compound, system, method, remark, thermochemical threshold E_th(0 K) [eV]
gas-phase ion-pair formation e⁻ + BMe3(NH3) → BMe2(NH3)⁺ + CH3⁻ + e⁻, -, r²SCAN-D4//ωB97X-D3(BJ), not checked against measurements, 8.58
formation of the CHFCl⁺/Br⁻ ion pair in electron collisions with free CHFClBr molecules, -, CCSD(T)//ωB97X-D3(BJ), not checked against measurements, 7.88
gas-phase dissociative electron attachment e⁻ + InH3(NCMe) → InH2(NCMe)⁻ (as loosely held pieces) + H, NCMe: acetonitrile, PBE0-D3(BJ)//ωB97X-D3(BJ), not checked against measurements, 1.60
gas-phase dissociative ionization e⁻ + Ni(PMe3) → Ni + PMe3⁺ + 2 e⁻, -, ωB97M-V//ωB97X-D3(BJ), "not checked against measurements; unsure, as CCSD(T) disagrees; the double hybrid and the other functionals disagree; a ground state's spin is unsure", 8.88
the gas-phase dissociative electron attachment e⁻ + CHF2Cl → CF2Cl + H⁻, -, ωB97M-V//ωB97X-D3(BJ), not checked against measurements, 3.55
reaction C2H3(g) + e⁻ → C2H2⁺(g) + H(g) + 2e⁻, parent molecule: vinyl radical, CCSD(T)//ωB97X-D3(BJ), not checked against measurements, 12.84
electron-impact fragmentation of Al(NCO)3 gas into the positive ion Al(NCO)2⁺ and the negative ion NCO⁻, -, PBE0-D3(BJ)//ωB97X-D3(BJ), not checked against measurements, 9.46
the gas-phase dissociative ionization e⁻ + SnF4(PMe3) → SnF4 + PMe3⁺ + 2 e⁻, -, r²SCAN-D4//ωB97X-D3(BJ), not checked against measurements, 9.03
reaction SnFCl(g) + e⁻ → SnF⁺(g) + Cl(g) + 2e⁻, -, r²SCAN-D4//ωB97X-D3(BJ), not checked against measurements, 11.43
the gas-phase dissociative electron attachment e⁻ + ZnH(vinyl) → ZnH + C2H3⁻, -, B2GP-PLYP-D3(BJ)//ωB97X-D3(BJ), not checked against measurements, 2.85
gas-phase dissociative electron attachment e⁻ + Si(allyl)Cl3 → SiCl3⁻ + allyl, -, PBE0-D3(BJ)//ωB97X-D3(BJ), not checked against measurements, 0.32
gas-phase dissociative electron attachment e⁻ + Si(allyl)F3 → Si(allyl)F2 + F⁻, -, PBE0-D3(BJ)//ωB97X-D3(BJ), not checked against measurements, 3.21
gas-phase dissociative ionization e⁻ + Zn(NHtBu)2 → Zn(NHtBu)⁺ + NHtBu + 2 e⁻, -, ωB97M-V//ωB97X-D3(BJ), not checked against measurements, 10.83
the gas-phase ion-pair formation e⁻ + SnCp2 → SnCp⁺ + Cp⁻ + e⁻, -, ωB97M-V//ωB97X-D3(BJ), not checked against measurements, 6.03
gas-phase dissociative electron attachment e⁻ + SiMeI2 → SiI2⁻ + CH3, -, CCSD(T)//ωB97X-D3(BJ), not checked against measurements, 0.30
gas-phase dissociative ionization e⁻ + AsH(NMe2) → AsH⁺ + NMe2 + 2 e⁻, -, ωB97M-V//ωB97X-D3(BJ), not checked against measurements, 11.78
dissociative ionization of gaseous TiCl3(OAc) into TiCl2(OAc) + Cl⁺ + 2 e⁻ by electron impact, -, PBE0-D3(BJ)//ωB97X-D3(BJ), not checked against measurements, 16.19
gas-phase dissociative ionization e⁻ + GeH2(tBu) → GeH(tBu) + H⁺ + 2 e⁻, -, r²SCAN-D4//ωB97X-D3(BJ), not checked against measurements, 16.18
gas-phase dissociative ionization e⁻ + GeH2MeCl → GeHMeCl + H⁺ + 2 e⁻, -, PBE0-D3(BJ)//ωB97X-D3(BJ), not checked against measurements, 17.02
capture of a free electron by vapor-phase RhI(CO)3 with dissociation to RhI(CO)2⁻ + CO, -, B2GP-PLYP-D3(BJ)//ωB97X-D3(BJ), not checked against measurements, -1.02
gas-phase dissociative ionization e⁻ + HfI(NMe2) → HfI + NMe2⁺ + 2 e⁻, -, ωB97M-V//ωB97X-D3(BJ), "not checked against measurements; a ground state's spin is unsure; the ion is taken intact, though it has a lower isomer", 12.93
gas-phase dissociative ionization e⁻ + MgH(iPr) → MgH + iPr⁺ + 2 e⁻, -, CCSD(T)//ωB97X-D3(BJ), not checked against measurements, 9.64
gas-phase TiF4⁺ production via e⁻ + TiF4(NH3) → TiF4⁺ + NH3 + 2e⁻, -, B2GP-PLYP-D3(BJ)//ωB97X-D3(BJ), not checked against measurements, 15.17
gas-phase dissociative electron attachment e⁻ + SiH2(NEt2) → SiH(NEt2) + H⁻, -, CCSD(T)//ωB97X-D3(BJ), not checked against measurements, 1.37